CaO$_6$RhTe (space group P312, No. 149) by r²SCAN => density ρ 5.22 g/cc, energy relative to competing phases 15 meV/atom, cohesive energy (E$_{coh}$) 4.59 eV per atom
Ge$_2$La$_3$ (space group R$\bar{3}$, No. 148) by PBEsol => density ρ 6.43 g/cc, energy relative to competing phases 43 meV/atom, Fermi-level density of states 0.68 per eV per atom